Simulation summary

According to PET-MAD (a learned potential), a Σ17(410) grain boundary in Ir has a grain boundary energy (GBE) of 1.75 J m⁻² and a grain-boundary free volume of 0.378 angstrom.
According to PET-MAD (a learned potential), the Rh Σ13(134) grain boundary has a grain boundary energy (GBE) of 1.42 J m⁻² and a grain-boundary free volume of 0.323 angstrom.